tetragonal TlFe5 (P4/mmm) by BLYP => net magnetic moment μ 1.97 μ_B/atom
monoclinic NiOF3 (C2/m), uniaxial strain ε = -2.4% along [010] by r2SCAN meta-GGA => net magnetic moment μ 0.40 μ_B/atom
NiPO4 (I41/a), at 6 GPa by DFT (PBEsol) => net magnetic moment μ 0.47 μ_B/atom
NbRh2Fe (P4/mmm) by MS1 => net magnetic moment μ 0.84 μ_B/atom
tetragonal SnFeMg (P4/nmm), up-up-down-down spin configuration by TM => net magnetic moment μ 0.00 μ_B/atom
orthorhombic SnVS3Se (Ima2), -2% equibiaxial strain in (001) by DFT (PBEsol) => net magnetic moment μ 0.15 μ_B/atom
orthorhombic Ni3Pd3Fe2 (Pmmm) by DFT (PBEsol) => net magnetic moment μ 1.15 μ_B/atom
orthorhombic Mo2BaO4 (Imma) by r2SCAN meta-GGA => net magnetic moment μ 0.00 μ_B/atom